Simulation summary

amorphous In-Ga-O with In:Ga = 2:1, O atom (bonded to 3 In and 1 Ga; to 2 In and 1 Ga without the defect; 3.46 Å from the defect) at an O vacancy (charge +2; the missing O was bonded to 4 In; nearest metals In at 2.3 Å, In at 2.4 Å, In at 2.5 Å, In at 2.8 Å and In at 3.0 Å); DFT (r2SCAN) (remark: such values missed their lab check; a learned potential made the glass; the sign means little, as η is near 1); ¹⁷O quadrupole coupling C_Q (eQV_zz/h) 3.06 MHz; asymmetry parameter of the nuclear quadrupole interaction 0.99